Calculated properties

Q: What does AM05 give for RuIrCu2Al8 (P422, no. 89)?
A: The mean density of states in a window of roughly ±0.4 eV centred on EF is 0.434 states/eV per atom.

Q: What does WC give for a neutral lutetium interstitial in monoclinic KLuW2O8 (48-atom cell, from the pure elements) (remark: doubtful: it includes the strain energy of another functional's geometry)?
A: The formation enthalpy is 0.55 eV.

Task: estimate the DFT-PBEsol result for a slab model of the (0001) surface of Co (about 15 Å thick, with Fe for the outermost Co).
Answer: vacuum work function 4.36 eV

Q: What does DFT-PBEsol give for Fe2Ir4GaAl (P4/mmm)?
A: The unit-cell edge length a is 4.228 angstrom and the unit-cell parameter c is 5.980 angstrom.